[HISS+SOC] Ti3Mn3IrRh2Sn3 (Imm2): hole conductivity effective mass (directional harmonic mean) = 0.503 m0, enthalpy of mixing ΔH_mix from the F-43m end members TiMnRhSn and TiMnIrSn = -0.421 meV per atom
[mTASK] BeHgMgS3 (Imm2, #44): hole conductivity effective mass (directional harmonic mean) = 0.682 m0
[MS-PBEl] CuY3O6 (P2/m, #10) (remark: doubtful): hole conductivity effective mass (directional harmonic mean) = 1.220 m0
[mBJ] Ba3SnTi2O9 (P-3m1) (remark: doubtful): hole conductivity effective mass (directional harmonic mean) = 1.335 m0
[r2SCAN+D4] In2Sr2O2Te3 (C2/m, #12): hole conductivity effective mass (directional harmonic mean) = 0.340 m0
[HSE06+D3(BJ)] AsSe4SF (P1, #1): hole conductivity effective mass (directional harmonic mean) = 0.603 m0, Voigt–Reuss–Hill shear modulus = 8.85 GPa, Young's modulus E in the Hill approximation = 22.25 GPa, highest zone-center phonon frequency of the computed cell = 539.8 cm⁻¹, VRH Poisson's ratio = 0.256
[r2SCAN] Zn2CdMg2Se5 (R3m, #160): hole conductivity effective mass (directional harmonic mean) = 0.488 m0
[PBEsol] ZrGeO4 (I41/amd): hole conductivity effective mass (directional harmonic mean) = 2.347 m0, Voigt–Reuss–Hill shear modulus = 84.77 GPa, Young's modulus E in the Hill approximation = 223.5 GPa, C11 = 356.2 GPa, C12 = 79.55 GPa, C13 = 141.5 GPa